Calculated properties

Formula, Space group, Case, Method, Remark, Result
alpha-quartz silicon(IV) oxide, No. 154, "(S_O–Ge_Si) defect complex, charge +1, spin 1/2, about C1 symmetry, nucleus: O with 1 Si at 1.63 Å and 1 Ge at 1.72 Å, 3.0 Å from the atom with the most spin", DD-PBE0 on HSE06 geometries, -, a_iso(¹⁷O) -5.89 MHz; A_dip(¹⁷O) (A∥ = A_iso + 2A_dip) -3.45 MHz; oxygen-17 quadrupole coupling constant (QCC) -6.75 MHz; Voronoi atomic spin population ρ 0.018 electrons
InGaZnO4, R3m, "cleavage on the (0001) plane, cation-ordered R3m structure, cut between atomic planes 1.96 Å apart, with O outermost on one side and Ga and O on the other", r2SCAN, -, dangling-bond density of the as-cut surface 10.5 per nm²; longitudinal modulus along the plane normal 272 GPa
1T-HfS2, P-3m1, "K on Hf's site, in the growth that favours it most, with chemical potentials relative to the elements of -2.61 eV for K and -5.1 eV for Hf", r2SCAN+rVV10 with HSE06 band edges, not converged with the cell's size; not checked against measurements, formation energy in the 0 charge state with the Fermi level at the valence band maximum 4.10 eV
hawleyite (cadmium monosulfide), -, "Pd_i defect, with the pure elements as reservoirs", rev-vdW-DF2 with HSE06 band edges, a lower state may be missing; not checked against measurements, defect formation energy with EF halfway between the VBM and CBM 1.36 eV; favoured charge state with the Fermi energy at the middle of the band gap 0.00 e
hydroxylated m-ZrO2(001) (7.5 bridging OH/nm²) after adsorption of 0.9 HCl/nm², -, 1.07 nm² cell, r2SCAN+rVV10, -, "initial mean Bader charge of surface O later bonded to 1 added H -1.25 e; mean net atomic charge (Bader) after modification, surface O with 1 added H neighbours -1.30 e; starting mean length of the surviving O–Zr back bonds at surface O to which 1 added H will be bonded 1.991 Å; dbb(O–Zr), mean over intact back bonds, after modification, surface O bonded to 1 added H 2.236 Å"
interstitial Cl in a stack of amorphous HfO2 and amorphous SiO2 between TiN(001) electrodes with 1.7 more O per nm², -, "2.3 Å from the electrode's outer plane at interface 1 (with the amorphous HfO2), 8.6×10¹³ per cm²", PBEsol, one site in one model; the defect moves or rebonds away from this site, defect-induced gain in Bader electrons of the electrode -0.45; Bader charge of the Cl atom -0.69 e
Ga on As's site near the interface of HfO2 on GaAs(110), -, "3.1 Å into the GaAs from interface 1, the upper (110) face of GaAs against HfO2, at a site bonded to 4 Ga", r2SCAN, one site in one model; the same calculation in HSE06 missed its lab check, "effective electron correlation energy, U_eff, of the defect in charge state 0 0.54 eV; effective electron correlation energy, U_eff, of the defect in charge state -1 -0.12 eV"
In-Ga-O in the amorphous phase (In:Ga at. ratio 1:5), -, "O atom (bonded to 1 In and 2 Ga; 2.97 Å from the defect) at an O vacancy (charge +2; the missing O was bonded to 1 In and 2 Ga; nearest metals Ga at 2.2 Å, In at 2.3 Å, Ga at 2.7 Å, Ga at 2.9 Å and Ga at 3.3 Å)", r2SCAN, "not checked against measurements; a learned potential made the glass; without the cell's charged background, about 0.2 eV higher per unit of positive charge; with the core hole its sign may differ", initial-state O 1s core-level binding energy shift relative to the O average in the defect-free film -0.09 eV; defect-induced initial-state shift in the O 1s binding energy of the same atom 0.37 eV
the reaction AlH3(N(CH3)3)* → AlH3* + N(CH3)3* on Al-terminated γ-TiAl(110) precovered with 6.6 I per nm², -, 1.37 nm² cell, r2SCAN+rVV10//rev-vdW-DF2, "the same calculation in rev-vdW-DF2 missed its lab check on clean surfaces' barriers; the layer rearranges into a higher form than its reference, and a lower one may exist; it may split as it lands; the surface itself rearranges; may include a further rebuilding of the surface; no saddle, and the path may rise further; the slab's lower magnetic state isn't used", "maximum energy along the proposed reaction path, relative to the adsorbed reactant 1.21 eV"
Pca2_1 ZrO2 (010) slab in vacuum (6 cation layers), -, "polar axis c, 2×1 cell, bare, doped with 2 Gd for Zr and 1 O vacancy per 54 Å² cell, dopants in the second cation layer", r2SCAN+rVV10, not checked against measurements; the doped film is only metastable; the k-mesh can miss a band edge; 4f levels left out, ionisation energy at the face closer to the dopants 7.97 eV; ionisation potential of the surface furthest from the dopants 7.68 eV; electron affinity Eea of the film face nearer the dopant atoms 4.28 eV; electron affinity of the far surface 3.99 eV; calculated bandgap (counting any surface states) 3.7 eV
O vacancy in the vicinity of the a-SiO2/a-La2O3 interface, -, 1.8 Å into the amorphous La2O3 from interface 1, TASK, one site in one model; a metastable level in HSE06; the glass itself may hold the carrier; the defect moves or rebonds away from this site; a nearby site is lower; a lower state of another sort isn't counted; a lower structure may be missing; the same calculation in HSE06 missed its lab check, thermodynamic transition level ε(+2/+1) relative to the valence band maximum of amorphous La2O3 4.38 eV
MoBr4 adsorbed on Si-terminated Mo3Si(110) precovered with 5.9 I per nm², -, 1.35 nm² cell, r2SCAN+rVV10//rev-vdW-DF2, the same calculation in rev-vdW-DF2 missed its lab check on clean surfaces; an adsorbed state may be short-lived, energy of adsorption (negative = exothermic) -0.48 eV